compound & symmetry & case & theory & remark & result \\
\hline
ZrFe4Ge2 & Pnnm & - & r2SCAN + spin-orbit coupling & - & orbital moments (spins along a, Zr) -0.015 μB; orbital moments (spins along b, Zr) -0.014 μB \\
ordered K0.5Na0.5FeI4 & C2/m & - & r2SCAN+U+rVV10 & - & sizes of spin moments (with spin-orbit coupling, Fe) 3.82 μB \\
InGaN (In content 25%)–InAlN (In content 37.5%) heterointerface, (0001) orientation, at the in-plane lattice constant of ZnO & - & - & HSE06 + spin-orbit coupling & this method failed a lab check: barrier for holes & hole barrier from the first layer into the second 0.346 eV \\
CrGeOS & R3m & - & r2SCAN + spin-orbit coupling & - & magnetic anisotropy constant 0.18 MJ/m³; magnetic anisotropy energy 0.067 meV per magnetic atom \\
Lu3ScO6 & R-3 & - & GW (G0W0@r2SCAN) & - & calculated least direct gap 6.55 eV; calculated band gap with spin-orbit coupling 6.39 eV; calculated least direct gap with spin-orbit coupling 6.39 eV \\
ordered Sn0.25Ge0.75O2 & Immm & Cl substituting for O, Wyckoff 4j, (x, y, z) = (0.5, 0, 0.31), defect E_f minimized over growth conditions & r2SCAN with HSE06 band edges & further charges may be stable & formation energy with Fermi level in mid gap 1.43 eV \\
LiTaO3 & Pnma & W substituting for Ta & r2SCAN with HSE06 band edges & - & transition level above valence band (+1/0) 3.38 eV; transition level below conduction band (+1/0) 0.86 eV; transition level above valence band (0/-1) 4.15 eV; transition level below conduction band (0/-1) 0.09 eV \\
Ca8AgZn2 & C2/m & - & r²SCAN & - & net magnetic moment 0.0 μB per atom \\